When vacancy-assisted niobium migration in Ni-Al compound NiAl (Pm-3m) (substitutional on the Ni site, paired with V_Ni) is calculated with RPBE on r2SCAN geometries (remark: the same calculation in r2SCAN missed its lab check; an upper bound), the activation energy of diffusion at a fixed vacancy concentration is 2.26 eV. When a C atom (in a molecule with no bond to the surface; bonded to 3 H and N; one of 2 alike) of intact adsorbed SiMe3(NMe2) on amorphous Si3N4 slab terminated by NH2 (4.3 nm⁻²) and NH (4.3 nm⁻²) (areal coverage of 0.86 per square nanometer) is calculated with r2SCAN on r2SCAN+rVV10 geometries (remark: one small patch, and a learned potential made the glass; the surface is metastable, as it has a lower form), the Bader charge of C (ground state) is 0.31 e, the Bader charge of C (with the core hole, counting its charge) is -0.75 e, the adsorbate's gain of Bader electrons with the core hole (which overstates the charge transfer) is 0.07 and the range of the initial-state C 1s shifts over the like atoms (highest less lowest) is 0.14 eV.